Cs2Mn3Te4 (space group Ibam, no. 72)
functional: r²SCAN+rVV10
remark: without LO-TO splitting
maximum zone-center phonon frequency (no LO-TO splitting): 212 1/cm

double perovskite Sr2CdTeO6
functional: r²SCAN
remark: without LO-TO splitting
maximum zone-center phonon frequency (no LO-TO splitting): 711 1/cm

cubic AlF3
functional: r²SCAN
remark: without LO-TO splitting
maximum zone-center phonon frequency (no LO-TO splitting): 665 1/cm

chalcopyrite MgSnSb2
functional: r²SCAN+rVV10
remark: without LO-TO splitting
maximum zone-center phonon frequency (no LO-TO splitting): 259 1/cm

ferroelectric CsH2AsO4
functional: r²SCAN
remark: without LO-TO splitting
maximum zone-center phonon frequency (no LO-TO splitting): 2686 1/cm

Ca2N2S (space group C2/c)
functional: r²SCAN
remark: without LO-TO splitting
maximum zone-center phonon frequency (no LO-TO splitting): 1545 1/cm

Ca2ZnSbAs (space group P2_1/m, no. 11)
functional: r²SCAN+rVV10
remark: without LO-TO splitting
maximum zone-center phonon frequency (no LO-TO splitting): 279 1/cm

Pd3S2 (space group R32, no. 155)
functional: r²SCAN
remark: without LO-TO splitting
maximum zone-center phonon frequency (no LO-TO splitting): 282 1/cm

AgCuCdSiS4 (space group I-4, no. 82)
functional: r²SCAN
remark: without LO-TO splitting
maximum zone-center phonon frequency (no LO-TO splitting): 497 1/cm

BaSnSiS4 (space group P21/m)
functional: r²SCAN+rVV10
remark: has imaginary modes; without LO-TO splitting
maximum zone-center phonon frequency (no LO-TO splitting): 546 1/cm

BaSn2O3 (space group C2/m, no. 12)
functional: r²SCAN+rVV10
remark: has imaginary modes; without LO-TO splitting
maximum zone-center phonon frequency (no LO-TO splitting): 604 1/cm

Ca2ZrSnN4 (space group P2/m, no. 10)
functional: r²SCAN
remark: without LO-TO splitting
maximum zone-center phonon frequency (no LO-TO splitting): 623 1/cm

Tl2Au2P2Se6 (space group C2/m, no. 12)
functional: r²SCAN+rVV10
remark: without LO-TO splitting
maximum zone-center phonon frequency (no LO-TO splitting): 483 1/cm

Sr3BiP (space group Pnma, no. 62)
functional: r²SCAN+rVV10
remark: without LO-TO splitting
maximum zone-center phonon frequency (no LO-TO splitting): 271 1/cm

CaRuF6 (space group R-3)
functional: r²SCAN
remark: without LO-TO splitting
maximum zone-center phonon frequency (no LO-TO splitting): 625 1/cm

hcp Fe (space group P6_3/mmc, no. 194)
functional: r²SCAN
remark: has imaginary modes; without LO-TO splitting
maximum zone-center phonon frequency (no LO-TO splitting): 322 1/cm

ZrMo2O8 (space group P-3m1, no. 164)
functional: r²SCAN+rVV10
remark: without LO-TO splitting
maximum zone-center phonon frequency (no LO-TO splitting): 1017 1/cm

ordered InAs0.875P0.125 (space group F-43m, no. 216)
functional: r²SCAN+rVV10
remark: without LO-TO splitting
maximum zone-center phonon frequency (no LO-TO splitting): 299 1/cm

hexagonal PuH3 (space group P6_3/mmc, no. 194)
functional: r²SCAN
remark: has imaginary modes; without LO-TO splitting
maximum zone-center phonon frequency (no LO-TO splitting): 1354 1/cm

Ag2SnSiTe4 (space group Fmm2)
functional: r²SCAN+rVV10
remark: without LO-TO splitting
maximum zone-center phonon frequency (no LO-TO splitting): 355 1/cm

SrHg2O2Cl2 (space group P2_1/c, no. 14)
functional: r²SCAN
remark: without LO-TO splitting
maximum zone-center phonon frequency (no LO-TO splitting): 565 1/cm

InMo3Se3 (space group P6_3/m, no. 176)
functional: r²SCAN
remark: without LO-TO splitting
maximum zone-center phonon frequency (no LO-TO splitting): 295 1/cm

SrGaIrO6 (space group P312)
functional: r²SCAN
remark: has imaginary modes; without LO-TO splitting
maximum zone-center phonon frequency (no LO-TO splitting): 742 1/cm

BaLa2CrN4 (space group Cmcm, no. 63)
functional: r²SCAN
remark: has imaginary modes; without LO-TO splitting
maximum zone-center phonon frequency (no LO-TO splitting): 684 1/cm